First-principles data

[r²SCAN] Cr3Si-type V3Pt: density of states within about 0.2 eV of the Fermi level = 1.312 states/eV per atom
[revPBE] bcc Ba, at 4.5 GPa (remark: doubtful): density of states within about 0.2 eV of the Fermi level = 1.123 states/eV per atom
[GGA-PBEsol] NbRuNiSi2 in I-4m2, in the ZrRuNiSi2 lattice: density of states within about 0.2 eV of the Fermi level = 0.574 states/eV per atom
[GGA-PBE] A15 V3Si in Pm-3n: density of states within about 0.2 eV of the Fermi level = 1.499 states/eV per atom
[PW91] Li5Zn2 in R-3m: density of states within about 0.2 eV of the Fermi level = 0.434 states/eV per atom
[GGA-PBEsol] rock-salt CdTe in Fm-3m: density of states within about 0.2 eV of the Fermi level = 0.441 states/eV per atom, mean Fermi velocity = 6.047 10⁵ m/s, energy relative to the zinc blende structure = 115.2 meV/atom
[r²SCAN] CsCl-type CaTl in Pm-3m: density of states within about 0.2 eV of the Fermi level = 0.442 states/eV per atom, mean Fermi velocity = 10.14 10⁵ m/s
[LDA] Li3Au in Fm-3m, +3% uniaxial strain parallel to [001]: density of states within about 0.2 eV of the Fermi level = 0.324 states/eV per atom, mean Fermi velocity = 7.375 10⁵ m/s, energy relative to the unstrained cell = 0.067 meV/atom, uniaxial stress, positive in tension = 0.021 GPa
[revPBE] MgCNi3 in Pm-3m: density of states within about 0.2 eV of the Fermi level = 0.919 states/eV per atom
[GGA-PBEsol] Ti2NbAl5 in P4/mmm: density of states within about 0.2 eV of the Fermi level = 0.463 states/eV per atom, shear modulus (Hill average) = 81.95 GPa, Young's modulus (Hill average) = 201.1 GPa, elastic constant C11 = 194.0 GPa, elastic constant C12 = 109.7 GPa, elastic constant C13 = 69.94 GPa
[LDA] shandite-type Ni3Sn2S2 in R-3m, +1.5% biaxial strain in the (0001) plane: density of states within about 0.2 eV of the Fermi level = 0.476 states/eV per atom, energy relative to the unstrained cell = 2.989 meV/atom, mean in-plane stress, positive in tension = 2.123 GPa
[r²SCAN] cubic ReO3, -2.25% uniaxial strain parallel to [110] (remark: doubtful): density of states within about 0.2 eV of the Fermi level = 0.212 states/eV per atom
[WC] AuCd in P6_3/mmc, in the AuSn lattice: density of states within about 0.2 eV of the Fermi level = 0.271 states/eV per atom, mean Fermi velocity = 11.05 10⁵ m/s
[r²SCAN] InAlNSb in R3m: density of states within about 0.2 eV of the Fermi level = 0.167 states/eV per atom, Drude plasma energy (mean over directions) = 2.846 eV, Drude plasma energy (in the basal plane) = 3.136 eV, Drude plasma energy (along c) = 2.154 eV, resistivity times mean free path, ρλ (mean over directions) = 39.66 10⁻¹⁶ Ω m², resistivity times mean free path, ρλ (in the basal plane) = 33.15 10⁻¹⁶ Ω m²
[GGA-PBEsol] rock-salt TiN in Fm-3m, at 2.5 GPa: density of states within about 0.2 eV of the Fermi level = 0.399 states/eV per atom, mean Fermi velocity = 7.380 10⁵ m/s, shear modulus (Hill average) = 209.5 GPa, Young's modulus (Hill average) = 513.7 GPa, elastic constant C11 = 675.7 GPa, elastic constant C12 = 131.1 GPa; vs measured: TiN (Fm-3m) at ambient pressure: shear modulus = 173 GPa (Brillouin scattering), Young's modulus = 350 GPa; TiN (cubic, Fm-3m) at ambient pressure: C11 = 625 GPa, C12 = 165 GPa
[WC] HfTiC in R3m: density of states within about 0.2 eV of the Fermi level = 0.603 states/eV per atom, mean Fermi velocity = 3.160 10⁵ m/s
[GGA-PBEsol] NiSb in P63/mmc, on the lattice of NiAs: density of states within about 0.2 eV of the Fermi level = 0.293 states/eV per atom, mean Fermi velocity = 9.540 10⁵ m/s, largest spin moment on one atom = 0.000 μB, Drude plasma energy (mean over directions) = 7.357 eV, Drude plasma energy (in the basal plane) = 7.566 eV, Drude plasma energy (along c) = 6.919 eV
[LDA] ZrWN in P3m1: density of states within about 0.2 eV of the Fermi level = 0.303 states/eV per atom, mean Fermi velocity = 6.401 10⁵ m/s
[optB88-vdW] Ba2N in R-3m: density of states within about 0.2 eV of the Fermi level = 0.599 states/eV per atom, mean Fermi velocity = 2.935 10⁵ m/s
[GGA-PBEsol] NaHg2 in P6/mmm: density of states within about 0.2 eV of the Fermi level = 0.312 states/eV per atom, mean Fermi velocity = 10.03 10⁵ m/s, shear modulus (Hill average) = 13.32 GPa, Young's modulus (Hill average) = 35.27 GPa, elastic constant C11 = 64.47 GPa, elastic constant C12 = 33.55 GPa
[GGA-PBE] YGa2 in P6/mmm: density of states within about 0.2 eV of the Fermi level = 0.432 states/eV per atom, mean Fermi velocity = 6.258 10⁵ m/s
[GGA-PBEsol] HfPd2Si2 in I4/mmm, on the lattice of HfNi2Si2: density of states within about 0.2 eV of the Fermi level = 0.468 states/eV per atom
[LDA] MoCu in P4/nmm: density of states within about 0.2 eV of the Fermi level = 0.561 states/eV per atom, mean Fermi velocity = 4.134 10⁵ m/s
[AM05] α-Sn, at 6 GPa: density of states within about 0.2 eV of the Fermi level = 0.025 states/eV per atom
[GGA-PBEsol] In3N2As in P3m1: density of states within about 0.2 eV of the Fermi level = 0.165 states/eV per atom
[GGA-PBEsol] Be2B in Fm-3m, in the Be2C lattice: density of states within about 0.2 eV of the Fermi level = 0.220 states/eV per atom, mean Fermi velocity = 10.19 10⁵ m/s
[GGA-PBEsol] NiAs-type ScTe: density of states within about 0.2 eV of the Fermi level = 0.772 states/eV per atom, mean Fermi velocity = 3.446 10⁵ m/s, shear modulus (Hill average) = 38.73 GPa, Young's modulus (Hill average) = 98.31 GPa, elastic constant C11 = 101.2 GPa, elastic constant C12 = 39.52 GPa
[r²SCAN] SrTl in Pm-3m: density of states within about 0.2 eV of the Fermi level = 0.523 states/eV per atom, mean Fermi velocity = 8.712 10⁵ m/s
[GGA-PBE] Pd in Fm-3m, at 10 GPa: density of states within about 0.2 eV of the Fermi level = 2.138 states/eV per atom, mean Fermi velocity = 2.907 10⁵ m/s, Drude plasma energy (mean over directions) = 7.377 eV, resistivity times mean free path, ρλ (mean over directions) = 4.164 10⁻¹⁶ Ω m²; vs measured: Pd (Fm-3m) at ambient pressure: plasma energy = 5.5 eV
[r²SCAN] MoC2 in P6/mmm, in the MoB2 lattice: density of states within about 0.2 eV of the Fermi level = 0.673 states/eV per atom, mean Fermi velocity = 6.095 10⁵ m/s, Drude plasma energy (mean over directions) = 10.38 eV, Drude plasma energy (in the basal plane) = 10.70 eV, Drude plasma energy (along c) = 9.712 eV, resistivity times mean free path, ρλ (mean over directions) = 3.467 10⁻¹⁶ Ω m²
[revPBE] MoCoAgCu in I-4m2, in the MoCoNiCu lattice: density of states within about 0.2 eV of the Fermi level = 0.839 states/eV per atom, mean Fermi velocity = 2.406 10⁵ m/s, largest spin moment on one atom = 0.001 μB
[PW91] TaNbCN in P3m1: density of states within about 0.2 eV of the Fermi level = 0.602 states/eV per atom, mean Fermi velocity = 3.374 10⁵ m/s